{"compound": "lithium–argon neutral-atom pair in isolation", "system": "lowest electronic state found, relative to the separate atoms", "method": "scalar-relativistic Hartree-Fock", "remark": "not checked against measurements", "interaction energy ΔE_int at 2 Å [eV]": 0.680, "interaction energy ΔE_int at 2.2 Å [eV]": 0.425, "interaction energy ΔE_int at 2.4 Å [eV]": 0.308, "interaction energy ΔE_int at 2.6 Å [eV]": 0.244, "interaction energy ΔE_int at 2.8 Å [eV]": 0.197, "interaction energy ΔE_int at 3 Å [eV]": 0.159}
{"compound": "TiSi2", "space_group": "Fddd", "system": "substitutional Ag impurity at the Si site, with a the shortest axis and c the longest", "method": "PBEsol + defect scattering theory", "remark": "not checked against measurements", "orientationally averaged specific residual resistivity (dilute limit) [μΩ cm per at.%]": 21.5}
{"compound": "amorphous InGaZnO4 generated with a cooling rate of 270 K/ps", "system": "O atom (bonded to 2 In, 1 Ga and 1 Zn at 1.82 to 2.25 Å), defect-free, quenched sample 8", "method": "r2SCAN with semicore states", "remark": "such values missed their lab check; a learned potential made the glass", "¹⁷O quadrupole coupling C_Q (eQV_zz/h) [MHz]": -3.59}
{"compound": "aqueous SiF3-OSi(OH)3 + OH⁻ reaction (Si–O cleavage, SiO2 cluster model)", "system": "3 further explicit waters, etchant at 1 mol/L, associative path", "method": "DLPNO-CCSD(T)/CBS//B3LYP-D4 plus ωB97M-V/SMD solvation", "remark": "this method missed its lab check; the change with temperature is unreliable", "log₁₀(k_TST/s⁻¹) per bond (80 °C, [etchant] = 1 M)": 0.0}
{"compound": "gaseous TaCl(OEt)", "system": "name: chloro(ethoxo)tantalum", "method": "PBE0-D3(BJ)//ωB97X-D3(BJ)", "remark": "a ground state's spin is unsure", "quartet-state electronic energy with respect to the doublet state [eV]": -0.14}
{"compound": "silver–tin neutral-atom pair in isolation", "system": "lowest electronic state found, spin-unrestricted", "method": "scalar-relativistic r2SCAN", "spin-squared expectation value ⟨S²⟩ at 0.8 Å": 0.75, "spin-squared expectation value ⟨S²⟩ at 0.9 Å": 0.76, "spin-squared expectation value ⟨S²⟩ at 1 Å": 0.76, "spin-squared expectation value ⟨S²⟩ at 1.1 Å": 0.76, "spin-squared expectation value ⟨S²⟩ at 1.2 Å": 3.76, "spin-squared expectation value ⟨S²⟩ at 1.3 Å": 3.76}
{"compound": "HI on oxygen-covered, Al-terminated θ-CuAl2(001) (O coverage 13.7 nm⁻²)", "system": "1.46 nm² cell", "method": "optB88-vdW//rev-vdW-DF2", "remark": "the same calculation in rev-vdW-DF2 missed its lab check on clean surfaces; the surface itself rearranges; the layer rearranges into a lower form than its reference; an adsorbed state may be short-lived; the layer has a lower arrangement that the search missed; may include a further rebuilding of the surface", "ΔE_ads (negative for stable adsorption) [eV]": 0.15}
{"compound": "Ca and Hf co-doped wurtzite GaN (16.7% and 16.7% of cation sites, respectively)", "system": "(0001) film at +2% biaxial strain, one quasi-random Ga32Ca8Hf8N48 cell", "method": "r2SCAN+rVV10", "remark": "not checked against measurements", "a-axis length [angstrom]": 3.415, "lattice constant c [angstrom]": 5.177}
{"compound": "clean RuAl(110) surface", "system": "C atom (bonded to 3 H and N; one of 4 alike) of intact adsorbed SiMe2(NMe2)2, coverage 1.00 per nm²", "method": "r2SCAN+rVV10", "shortest C–H bond length [angstrom]": 1.09, "longest C–H bond length [angstrom]": 1.10, "interatomic distance between bonded C and N atoms [angstrom]": 1.49, "height relative to the topmost heavy atom of the surface before adsorption [angstrom]": 3.0}
{"compound": "GaN", "space_group": "P63mc", "system": "I1 stacking fault on (0001), with 10×10²⁰ free electrons per cm³", "method": "HSE06 on r2SCAN geometries", "remark": "not checked against measurements", "fault energy per unit area [mJ/m²]": 25.8}
{"compound": "bare Cu(111)", "system": "reaction SiH2(NEt2)2 → C8H21N2Si* + H* (by C-H scission; SiH2(NEt2)2 = bis(diethylamino)silane), 1.48 nm² cell", "method": "rev-vdW-DF2//r2SCAN+rVV10", "remark": "not checked against measurements", "ΔEr for forming the adsorbed products from the non-interacting reactants [eV]": -0.42}
{"compound": "antipolar orthorhombic (Pbca) HfO2", "system": "clamped to the polar phase's (011) plane at -3% biaxial strain, in its own lowest orientation", "method": "r2SCAN+rVV10", "mean qB(Hf) [e]": 2.72, "mean qB(O) [e]": -1.36}
{"compound": "(0001) face of beta-Si3N4 carrying 6.0 NH2 sites and 6.0 NH sites per nm²", "system": "band of the symmetric N-H stretch of weakly hydrogen-bonded NH2 bonded to Si (7 modes per cell) at the reacting site before the step N-H* + MoCl5 → N-MoCl4* + HCl, 1.5 nm² cell", "method": "PBEsol", "average bond length for the stretching mode [angstrom]": 1.023}
{"compound": "α-cristobalite SiO2(101) with 4.9 single silanols per nm²", "system": "reaction O-GaMe2* + O3 → O-GaMe(CH2-OOOH)* (oxidant's insertion; following O-H* + GaMe3 → O-GaMe2* + CH4; the grafted Ga is bonded to one O and one OH of the surface), 1.63 nm² cell", "method": "rev-vdW-DF2//r2SCAN+rVV10", "remark": "not checked against measurements; an electron probably moves on adsorption; one determinant describes ozone poorly; the surface has already gained unpaired spins", "forward reaction barrier from the adsorbed state [eV]": 0.81}
{"compound": "interstitial H near the SiO2/Si(110) interface", "system": "7.7 Å into the Si from interface 1, bonded to 2 Si at charge +1, bonded to 1 Si at charge -1", "method": "HSE06", "remark": "one site in one model", "net magnetic moment (spin only) in charge state -1 [μB]": 0.00, "d(H–Si), shortest bond of the H atom, q = -1 [angstrom]": 1.7, "IAO charge on the hydrogen atom (q = -1) [e]": -0.25}
{"compound": "bare Si0.5Ge0.5(100), with buckled dimers (p(2×2))", "system": "O atom (bonded to C, and to Si of the surface) of intact adsorbed acetic acid, coverage 0.82 per nm²", "method": "HSE06 ΔSCF on r2SCAN+rVV10 geometries", "remark": "not checked against measurements; one random arrangement of the alloy; less sure, as electrons probably drifted into a level that the hole pulls down", "O 1s core-electron binding energy shift (ΔCEBE) relative to O bound to C in an isolated AcOH molecule [eV]": 0.53}